Simulation summary

At the r²SCAN+rVV10 level, TaF5 on freestanding 1L-MoS2 (coverage 0.72 per nm², intact) shows a shortest bond from adsorbate Ta to surface S of 2.96 Å and a largest change in Ta-F bond length on adsorption of 0.032 Å.